Computed values

crystal, symmetry, case, method, remark, result
orthorhombic NiGe(010), -, 7.0 Å thick film, PBE, -, density of states N(E) averaged over approximately E_F ± 0.4 eV 0.554 states/eV per atom
Li2VO2F, C2/m, "(110) surface, 7.9 Å film", r2SCAN, -, theoretical direct band gap 0.647 eV
Si3GeN4O2, "P1, #1", -, PBE, -, mixing energy relative to Ge2N2O and Si2N2O in the Cmc21 structure 2.705 meV atom⁻¹
PbSiGe2(11-20), "R3m, #160", 8.3 Å thick film, LDA, doubtful: it includes the strain energy of another functional's geometry, surface energy γ 0.90 J/m²
Mg2SnZnO4, "I4mm, #107", -, PBEsol, -, lattice constant a 3.075 angstrom; c-axis lattice parameter 19.66 angstrom; calculated density 5.299 g/cm^3; mean NN distance 2.073 angstrom; separation of the closest pair of atoms 1.976 angstrom
Ge11C, "P3m1, #156", -, PW91, -, density of states N(E) averaged over approximately E_F ± 0.4 eV 0.116 states/eV per atom
MoSeTe, "Pmn21, #31", -, PBE+D3(BJ), -, density of states N(E) averaged over approximately E_F ± 0.4 eV 0.346 states/eV per atom
PdNiSi2, Pmm2, "(110) surface, 4.6 Å film", LDA, -, density of states N(E) averaged over approximately E_F ± 0.2 eV 0.280 states/eV per atom
CdZnO2, P3m1, "(11-20) surface, 5.2 Å film", PBE, -, mean NN distance 1.985 angstrom; slab thickness between the outermost nuclei 3.673 angstrom; separation of the closest pair of atoms 1.885 angstrom
ordered Si0.5Ge0.5, "Fm-3m, #225", -, AM05, -, density of states N(E) averaged over approximately E_F ± 0.4 eV 0.545 states/eV per atom
TiCrP, P-62m, "Nb substituting for Cr, 1 in 9", WC, -, density of states N(E) averaged over approximately E_F ± 0.4 eV 0.664 states/eV per atom
NiCoO2(11-20), "R-3m, #166", 8.3 Å thick film, PBEsol, -, mean NN distance 1.805 angstrom; slab thickness between the outermost nuclei 6.842 angstrom; separation of the closest pair of atoms 1.771 angstrom